unsupported 5-cation-layer Hf₀.₅Zr₀.₅O₂ (111) slab cleaved from the monoclinic P21/c phase, Hf and Zr ordered on alternate planes, bare slab biaxially strained by -1.5%
functional: r2SCAN+rVV10
remark: not checked against measurements; the k-mesh can miss a band edge
electron affinity (from the bulk band edge, face with the higher vacuum level): 3.03 eV
electron affinity (from the bulk band edge, face with the lower vacuum level): 3.00 eV

slab model of the orthorhombic Pca21 ZrO₂ (011) surface (free-standing, 8 cation layers), polar along c, 1 N_O (positive face) and 1 F_O (negative face) per 38 Å² surface cell
functional: r2SCAN+rVV10
remark: not checked against measurements; the k-mesh can miss a band edge
electron affinity (from the bulk band edge, polarization's positive face): 2.04 eV
electron affinity (from the bulk band edge, polarization's negative face): 2.07 eV

slab model of the orthorhombic Pca21 HfO₂ (001) surface (free-standing, 4 cation layers), P ∥ c, OH⁻(ads) on the P+ face and H⁺(ads) on the P− face, 1 of each per 26 Å² cell
functional: one-shot HSE06 on r2SCAN+rVV10 orbitals and geometries
remark: not checked against measurements; sensitive to the arrangement of H; the k-mesh can miss a band edge
electron affinity (from the bulk band edge, polarization's positive face): 1.49 eV
electron affinity (from the bulk band edge, polarization's negative face): 1.51 eV

free-standing rutile (P42/mnm) TiO₂(001) slab with 10 cation layers, 2×2 supercell, 2 NH₃ adsorbed on each surface per 84 Å² cell
functional: one-shot HSE06 on r2SCAN+rVV10 orbitals and geometries
remark: not checked against measurements; sensitive to the arrangement of H; one-shot gaps come out too wide in this compound; the k-mesh can miss a band edge
electron affinity (mean of both faces): 2.25 eV
calculated band gap (counting any surface states): 4.03 eV

unsupported (110) thin film of fluorite-structured CeO₂ (Fm-3m) with 8 cation layers, relaxed in-plane lattice parameters, as-cut surface areas, clean surfaces
functional: HSE06 on r2SCAN+rVV10 geometries
remark: not checked against measurements; the k-mesh can miss a band edge
electron affinity (from the bulk band edge, mean of both faces): 2.63 eV